Benchmark for IrPSe (P213)

Density: experiment: 10.3 g/cm³ (pyrite type, 298 K, ordered, X-ray density) | calculated: HSE06 hybrid DFT 10.3 g/cm³; r²SCAN+rVV10 10.21 g/cm³; HSE06+D3 10.63 g/cm³; rev-vdW-DF2 10.05 g/cm³; r2SCAN meta-GGA 10.13 g/cm³
Lattice constant a: experiment: 5.798 Å (pyrite type, 298 K, ordered) | calculated: HSE06 hybrid DFT 5.798 Å